DFT results

SG4 run on hexagonal YZrB4(11-20) slab (P6/mmm, hexagonal), 8.0 Å thin film finished: work function = 3.21 eV
r2SCAN run on rhombohedral Ni2Se3(0001) slab (R-3c, rhombohedral), 7.8 Å thin film finished: work function = 5.26 eV
HSE06 run on PtPdTe4, (110) film, thickness t ≈ 12 Å (ordered-cell indices) (remark: doubtful: this k-mesh is coarse for a metal) finished: work function = 4.87 eV
HISS run on cubic EuHg(110) slab (Pm-3m, cubic), 10.7 Å thin film finished: work function = 3.03 eV